First-principles data

an extra Cl atom in amorphous Ta50C25N25, mean over cells, most stable site half filled in equilibrium with ideal Cl2 gas; RPBE on rescaled r2SCAN geometries (remark: not checked against measurements; a site's energy may be too low, if the glass itself settled; a most stable site has a host atom moved to another place, and a lower one may have been missed; the glass itself settled at a site, which makes this unsure; a learned potential made the glass); log₁₀[p_gas(25 °C)/bar] 3.4; log₁₀[p_gas(100 °C)/bar] 4.6; log₁₀[p_gas(400 °C)/bar] 6.6
zincblende SiGe in F-43m, manganese interstitial defect, an ordered alloy, charge 0, spin 3/2, about C3v symmetry, nucleus: Si with 4 Ge at 2.40 Å, 4.59 Å from the atom with the most spin, mean of 6 alike; r2SCAN on HSE06 geometries (remark: the ground state is unsure; the isotropic part lacks core polarization); isotropic ²⁹Si hyperfine parameter A_iso 1.08 MHz; anisotropic ²⁹Si hyperfine constant b (A∥ = a + 2b) -0.29 MHz
RuSi in Pm-3m, hafnium on the silicon site; r²SCAN; net Bader charge of hafnium 1.63 e; magnetic moment on the Hf atom 0 Bohr magnetons; trace of the relaxation volume tensor 8.6 Å3; shortest hafnium-ruthenium distance 2.61 Å; shortest hafnium-silicon distance 2.93 Å
an extra F atom in amorphous W2C, in one cell, at the highest saddle of the easiest endless path, with nearby atoms W 1.98, W 2.07, W 2.11 Å away; r²SCAN (remark: a learned potential made the glass); ν_imag of F, frozen host, lowest of three modes 80 1/cm; F local vibrational mode (LVM) frequency (middle of three, fixed host) 444 1/cm; highest of the three F vibrational frequencies with host atoms fixed 623 1/cm
HfO2 in Pca21, yttrium on the hafnium site paired with an oxygen vacancy defect, charge +2, spin 1/2, on the O site with 3 Hf at a mean 2.10 Å, about C1 symmetry, nucleus: O with 3 Hf at 2.05 to 2.33 Å and 1 O at 2.30 Å, 2.3 Å from the atom with the most spin; PBEsol on HSE06 geometries (remark: the electron may be partly the host's own); isotropic hyperfine interaction with the oxygen-17 nucleus -27.0 MHz; ¹⁷O dipolar hyperfine coupling T (A∥ = a_iso + 2T) -53.3 MHz; ¹⁷O quadrupolar coupling constant CQ -5.05 MHz; spin density integrated over the atom's Voronoi cell 0.343 electrons
clean Al(111), surface Al atom (bonded to 6 Al, and to N of the adsorbate; 1.3 Å below the adsorbate-free surface's top heavy atom; one of 2 alike) beside reacted NF3 (split into N (on Al) and 3 × F (on Al)), adsorbed at an areal density of 0.91/nm²; r2SCAN on r2SCAN+rVV10 geometries (remark: other products may be lower); Bader charge on Al in the ground state 0.80 e; Bader charge of Al with the core hole (hole charge included) -0.30 e
HfZrO4 in Pc, hafnium vacancy defect, total magnetic moment 0 μB for q = 0 and 1 μB for q = -1; HSE (remark: the same atoms are lower as another defect; a lower electronic state was found; such energies were too low in their lab check); vertical emission energy for radiative electron capture at charge state 0 0.05 eV
the aqueous cleavage of the In-N bond of InF2(H2O)-NHIn(OH)2(H2O) (a cluster model of InN) by OH⁻, 3 further explicit waters, etchant at 1 mol/L, hydrolysis; ωB97M-V/SMD//B3LYP-D4 (remark: this method missed its lab check; includes the metal's uptake of water; the metal may hold too few waters; forms with a further bridge, which can be much lower, were left out); ΔGRC relative to isolated reactants (T = 25 °C) -75.9 kJ/mol; free energy change from the separate reactants to the In-N bond-breaking transition state at 25 °C -13.0 kJ/mol; relative Gibbs energy of the post-reaction complex (25 °C, separated reactants as zero) -85.3 kJ/mol